First-principles data

According to B3LYP-D4/C-PCM with no outer waters, [MoO2(C3H3O4)(OH)(H2O)] in water (distorted octahedral, singlet, ligand bound by 2 carboxyl O, protonated at carboxyl O; ligand, in any protonation state: malonate) has a shortest Mo–O(carboxyl) bond length of 2.141 Å, a d_max(Mo–O_carboxyl) of 2.314 Å, a d(Mo–O_oxo) of 1.697 Å, a Mo–O(hydroxo) bond length of 1.885 Å and a Mo–O(water) bond distance of 2.371 Å. According to B3LYP-D4/C-PCM with no outer waters, aqueous [MoO2(C3H2O4)(OH)(H2O)]⁻ (distorted octahedral, singlet, ligand bound by 2 carboxyl O; ligand, in any protonation state: malonate) has a shortest Mo–O(carboxyl) bond length of 2.035 Å, a d_max(Mo–O_carboxyl) of 2.159 Å, a shortest bond length from Mo to oxo of 1.703 Å, a longest bond length from Mo to oxo of 1.710 Å, a Mo–O(hydroxo) bond length of 1.916 Å and a Mo–O(water) bond distance of 2.428 Å.